Calculated properties

r2SCAN+U+rVV10 predicts that Li<sub>4</sub>Ni<sub>3</sub>O<sub>16</sub>Ti<sub>5</sub> (space group P1) has an E<sub>form</sub> of -2.53 eV/atom. GW (G0W0 from r2SCAN) predicts that Ba2Ga6O11 (space group Pnnm) (start: r²SCAN) has a calculated VBM–CBM gap of 5.29 eV. r2SCAN+rVV10 gives PtS<sub>2</sub>Y<sub>4</sub> (space group Cmcm) a cell volume per atom of 23.6 Å³ per atom. DFT (r2SCAN) gives chalcopyrite copper aluminum ditelluride a ρ<sub>calc</sub> of 5.24 g/cc, an energy relative to the most stable decomposition products of -37 meV/atom and an E<sub>coh</sub> per atom of 3.43 eV/atom. Measurements on it find a density of 5.5 g/cm³ (chalcopyrite). DFT (r2SCAN) gives In<sub>2</sub>O<sub>6</sub>SnZn (space group R3) a modulus of rigidity of 62 GPa and a Young modulus of 166 GPa. DFT (r2SCAN) gives Fe<sub>4</sub>Ge<sub>4</sub>Lu<sub>3</sub> (space group Immm) a site magnetic moment (max.) of 2.60 μ_B, a volume magnetization μ<sub>0M</sub> of 0.00 T, a Fermi-level spin polarization magnitude of 0.00 % and a min(E<sub>non</sub>-FM) − E<sub>FM</sub> of -73 meV per magnetic atom. r2SCAN-L predicts that Ca<sub>6</sub>Pd<sub>5</sub> (space group C2/m) has a volume magnetization μ<sub>0M</sub> of 0.00 T and a Fermi-level spin polarization magnitude of 0.00 %. r2SCAN+D4 gives Cu2Zn (space group P-3m1) a magnetic moment of 0.00 μB per atom. an independent-particle absorption spectrum (r2SCAN, shifted to HSE06's gap) gives Ca<sub>3</sub>TeO<sub>6</sub> (calcium orthotellurate) (space group P2<sub>1</sub>/c) (gap: HSE06, wavelength: 589, thickness: 500) a calculated offset of the absorption edge above E<sub>g</sub> of 0.51 eV, a n(589 nm) of 1.84 and a birefringence Δn at 589 nm of 0.018. hybrid DFT (HSE06) gives NdZnPO (space group R-3m) (remark: 4f levels left out) a calculated lowest direct bandgap of 2.06 eV and a calculated band-gap energy (incl. SOC) of 1.97 eV. hybrid DFT (HSE06) gives Cd<sub>7</sub>Te<sub>8</sub>Zn (space group F-43m) a calculated VBM–CBM gap of 1.61 eV. G0W0 with spin-orbit coupling gives PbSe<sub>4</sub>Tl<sub>2</sub>Zr (space group C2/c) a calculated VBM–CBM gap of 1.15 eV.